Calculated properties

GGA-PBEsol gives the (110) surface of MnRuCoSi [F-43m] (8.1 Å film) a density of states within about 0.2 eV of the Fermi level of 0.847 states/eV per atom, a spin polarisation near the Fermi level of 36.06 % and a largest spin moment on one atom of 3.374 μB.

HSE06 gives a (001)-oriented slab of Ti₃SiC (about 12 Å thick (on the ordered crystal's own axes), with Hf for the outermost Ti) a density of states within about 0.2 eV of the Fermi level of 0.484 states/eV per atom.

HSEsol gives a (001) slab of UTcC₂ [Pnma] (11.0 Å film) a density of states within about 0.2 eV of the Fermi level of 0.632 states/eV per atom.

LDA gives a (010) slab of CoMnS₃ [P2₁/m] (6.5 Å film) (remark: doubtful) a density of states within about 0.2 eV of the Fermi level of 0.785 states/eV per atom, a spin polarisation near the Fermi level of -0.75 % and a largest spin moment on one atom of 1.433 μB.